divanadium phosphide (V₂P) [Pnma] was studied in r²SCAN, where its mean atomic volume equals 12.5 Å3/atom.
Within r2SCAN+rVV10, RbKMgSiTe2Se2 [Cmm2] is found to have a calculated bandgap of 2.18 eV.
PdCu3Sb2 [P-4m2] was studied in r²SCAN, where its mean atomic volume equals 16.7 Å3/atom.
Within HSE06 with spin-orbit coupling, Hf₅CO₈ [P3̄m1] is found to have a calculated bandgap of 2.30 eV.
Be2GaPN4 [Pmn21] was studied in a search for surface states (r2SCAN), where its calculated surface electronic gap from a semilocal exchange-correlation functional equals 4.92 eV.
Within r²SCAN, ZrHf₃AsN₄Te [P3̄m1] is found to have a density of 9.29 g/cm^3, an energy of cohesion of 6.50 eV atom⁻¹ and a density of states at the Fermi level of 0.157 per eV per atom.
BaTe2 [I4/mcm] was studied in r2SCAN+rVV10, where its mean atomic volume equals 38.8 Å3/atom.
Within r²SCAN, the (3-2-18) surface of TlCuZn12S14 [R3] (against: water) is found to have an ionization potential (semilocal DFT) of 5.49 eV and a semilocal EA of 4.56 eV.